Formula  Space group  Case  Method  Remark  Result
wurtzite Al₀.₆₇Sc₀.₃₃N (0001) film sandwiched between short-circuited MoO₂-terminated SrMoO₃(001) electrodes  -  8 cation planes thick, ordered alloy with zigzag chains of the rarer cation, cubic perovskite SrMoO3 strained to fit the film, single domain, polarity named as it started, at the interface that the polarization points toward  r2SCAN+rVV10  not checked against measurements; the film didn't stay uniform, so its phase and any polarization are only the starting ones; an electrode reconstructed; an interface reacted  out-of-plane separation Δz between the film's outermost cations and the electrode's terminating plane 1.94 Å; buckling of the interfacial electrode plane 0.32 Å; total Bader charge in the interface-side half of the electrode slab -4.26 e/nm²; mean QTAIM charge of the outermost N atoms in the film -2.19 e; maximum height of the film's N atoms above its outermost cation plane -0.21 Å
beta-gallium sesquioxide  C2/m  point defect Oᵢ, charge -1, spin 1/2, about Ci symmetry, nucleus: Ga with 4 O at 1.83 to 1.91 Å, 4.58 Å from the atom with the most spin, mean of 2 alike  r2SCAN on HSE06 geometries  this charge is never the stable one; the isotropic part lacks core polarization; in a test radical the isotropic part was over 25% off the all-electron value  Fermi contact term for ⁶⁹Ga -6.30 MHz; anisotropic part (A∥ − a_iso)/2 of the ⁶⁹Ga hyperfine interaction 0.47 MHz